{"compound": "niobium diboride", "space_group": "P6/mmm, No. 191", "system": "Li diffusing by the vacancy mechanism, on the Nb sublattice, in a pair with one Nb vacancy", "method": "optB86b-vdW on r2SCAN geometries", "remark": "the same calculation in r2SCAN missed its lab check", "activation energy of diffusion at a fixed vacancy concentration [eV]": 5.82}
{"compound": "Hf₀.₅Zr₀.₅O₂ (polar orthorhombic, No. 29) doped with Ge and Ti on 3.12% and 3.12% of the cation sites respectively", "system": "σ = 0, single SQS configuration, Hf₁₅Zr₁₅GeTiO₆₄", "method": "r2SCAN+rVV10", "CN_eff(Ti)": 5.7, "mean bond length around Ti [angstrom]": 2.003}
{"compound": "a-InGaZnO (In:Ga:Zn = 1:1:2)", "system": "Ga atom (bonded to 4 O; 3.73 Å from the defect) (the higher in coupling of 2 such) at an O vacancy with one H 4.8 Å away (charge -1; as H on metal; the missing O was bonded to 1 In and 2 Zn; the metals nearest to the vacant site are In at 1.4 Å, Zn at 2.0 Å, Zn at 2.5 Å, Zn at 3.1 Å and Zn at 3.3 Å)", "method": "LAK on r2SCAN geometries", "remark": "such values missed their lab check; a learned potential made the glass; metals trap two of the electrons, and in HSE06 such forms are almost never as stable as charge +1; the sign means little, as η is near 1", "⁷¹Ga quadrupolar coupling constant C_Q [MHz]": 11.5}
{"compound": "ordered Mg₀.₅Zn₀.₅Se", "space_group": "P4̄m2, No. 115", "system": "Pdᵢ, ordered alloy, chemical potentials referenced to the elemental phases", "method": "HSE06", "remark": "a lower state may be missing; a hybrid suits this metal reservoir poorly; not checked against measurements", "formation energy (EF = Eg/2) [eV]": 0.78, "q minimizing the formation energy E_f(q) at EF = Eg/2 above the VBM [e]": 0.00, "ΔEf(q = +2) with the Fermi energy at the VBM [eV]": -0.14, "ΔEf(q = +1) with the Fermi energy at the VBM [eV]": -0.02, "ΔEf(q = 0) with the Fermi energy at the VBM [eV]": 0.78}
{"compound": "α-quartz GeO2", "space_group": "P3121", "system": "Ti on Ge's site, charge +1, spin 1/2, about C1 symmetry, nucleus: O with 1 Ge at 1.76 Å and 1 Ti at 1.77 Å, 2.89 Å from the atom with the most spin", "method": "HSE06", "remark": "a lower, rearranged state exists", "¹⁷O HFC principal value Aii (lowest in magnitude) [MHz]": 2.31, "intermediate-magnitude principal value of the ¹⁷O hyperfine tensor [MHz]": 3.00, "largest-magnitude principal value of the ¹⁷O hyperfine tensor [MHz]": -30.1, "A_iso^core(¹⁷O) [MHz]": 9.60}
{"compound": "indium phosphide", "space_group": "F4̄3m, No. 216", "system": "Cu substituting for In at the P core of the full 60° dislocation, Burgers vector 1/2⟨110⟩, line along ⟨110⟩, glide plane (111), core structure: glide set, with a 5/7 ring and a single period, one defect per 16.7 Å of line", "method": "HSE06 on r2SCAN geometries", "remark": "not checked against measurements", "equilibrium charge state q at the dislocation core for EF = E_VBM + 63% of Eg [e]": 2, "ground-state charge of the defect in bulk material away from the dislocation, Fermi level 63% of the gap above the valence band edge [e]": -2, "charge transition level ε(0/-1) in the bulk, relative to the VBM [eV]": 0.21, "charge transition level ε(-1/-2) in the bulk, relative to the VBM [eV]": 0.65}
{"compound": "4H-silicon carbide", "system": "(P_C–Ga_Si) defect complex, 4H polytype, charge 0, on the C site with 4 Si at 1.89 Å and the Si site with 4 C at 1.89 to 1.90 Å, atom: C with 3 Si at 1.84 to 1.85 Å and 1 Ga at 1.97 Å, 2.0 Å from the defect", "method": "r2SCAN ΔSCF", "remark": "such values missed their lab check", "C 1s core-level shift relative to the same site in the perfect crystal [eV]": -0.50, "C 1s BE shift referenced to the mean over C sites in the pristine host [eV]": -0.47, "initial-state contribution to the C 1s core-level shift relative to the same site in the perfect crystal [eV]": -0.41, "core-hole screening component of the carbon 1s XPS chemical shift vs. the same crystallographic site in the defect-free crystal [eV]": -0.09}
{"compound": "shorted metal-ferroelectric-metal structure of Pca2_1 HfO₂(001) with Mo(110) as top and bottom electrodes", "system": "8 cation planes thick, bcc Mo strained to fit the film, abrupt single-domain model, polarization counted from cubic fluorite, with 1/2 H added for each outermost cation at its top interface, polarized away from the top interface", "method": "PBEsol on r2SCAN+rVV10 geometries", "remark": "not checked against measurements", "change in electron barrier height at the top interface relative to the stoichiometric interface [eV]": -0.11}
{"compound": "sapphire (alumina)", "system": "(Zr_Al–Cl_O) defect complex, charge 0, spin 1, about C1 symmetry, nucleus: O with 3 Al at 1.79 to 1.90 Å and 1 Zr at 2.11 Å, 2.11 Å from the atom with the most spin", "method": "DD-PBE0 on HSE06 geometries", "remark": "the ground state is unsure", "¹⁷O hyperfine coupling (Axx + Ayy + Azz)/3 [MHz]": 0.10, "¹⁷O dipolar hyperfine coupling T (A∥ = a_iso + 2T) [MHz]": -2.84, "electric quadrupole interaction constant eQV_zz/h of O-17 [MHz]": 2.31, "net unpaired spin inside the atomic Voronoi polyhedron [electrons]": 0.088}
{"compound": "C", "space_group": "Fd-3m", "system": "Hf on C's site, charge -1, spin 1/2, about D2d symmetry, nucleus: Hf with 12 C at 1.92 to 2.60 Å, part of the defect and with the most spin", "method": "PBEsol on HSE06 geometries", "net unpaired spin inside the atomic Voronoi polyhedron [electrons]": 0.291}
{"compound": "hydrogen-terminated silicon (100)-(2×1) with one hydrogen atom at each end of every dimer", "system": "band of the C-C stretch of CH3 bonded to C (the highest in wavenumber of 3 such; 3 modes per cell) at the reacting site after the step Si-H* + Hf(NEt2)4 → Si-Hf(NEt2)3* + HNEt2, in-plane cell area of 1.2 nm²", "method": "r2SCAN+rVV10", "remark": "not checked against measurements; the product may have lower forms", "infrared band strength per cell for out-of-plane polarisation [km/mol]": 1.2}
{"compound": "iridium oxide", "space_group": "P4₂/mnm, No. 136", "system": "Sb_Ir, Δμi ≤ 0 and vacancy E_f ≥ 0 as the only bounds on the rich limits, no limits from other compounds", "method": "optB86b-vdW on r2SCAN geometries", "remark": "not checked against measurements", "Sb impurity formation energy in the Ir-rich limit, referenced to bulk Sb [eV]": -1.01, "Sb impurity formation energy in the O-rich limit, referenced to bulk Sb [eV]": -3.85}
{"compound": "Ru(PhEt)(chd) adsorbed on Ru(10-15) precovered with 11.8 H per nm²", "system": "1.69 nm² cell, PhEt: ethylbenzene, chd: 1,3-cyclohexadiene", "method": "optB88-vdW//rev-vdW-DF2", "remark": "the same calculation in rev-vdW-DF2 missed its lab check on clean surfaces; an adsorbate's ring lies on the surface, and has nearly left its metal", "adsorption energy (negative values indicate binding) [eV]": -3.51}
{"compound": "trimolybdenum silicide", "space_group": "Pm3̄n, No. 223", "system": "Niᵢ", "method": "PBEsol on r2SCAN geometries", "remark": "not checked against measurements", "heat of solution of Ni from bulk nickel [eV]": 4.65}
{"compound": "an O vacancy in amorphous In-Zn oxide (In:Zn = 1:1)", "system": "162-atom sample no. 7", "method": "HISS + transition-state theory with r2SCAN prefactors", "remark": "a learned potential made the glass; not checked against measurements; corrected for the glass's own relaxation", "common logarithm of the pre-exponential diffusion constant D₀ in cm² s⁻¹, charge state +2, 100 to 400 °C": -1.6}
{"compound": "slab of Ge(111) whose top-layer atoms are each capped with one H", "system": "etch step (*Ge)3GeH + CF3(g) → (*Ge)3Ge• + CHF3(g) (CF3• taking H), simulation cell of 1.25 nm²", "method": "r2SCAN+rVV10", "remark": "this method missed its lab check on barriers; no saddle was found; semilocal DFT tends to lower or remove radicals' barriers; the barrier from the intact adsorbed state is unknown", "ΔE‡ relative to the initial state of the path [eV]": 0.00, "overall Ea (max. rise from any state to a later one, incl. desorption) [eV]": 0.14}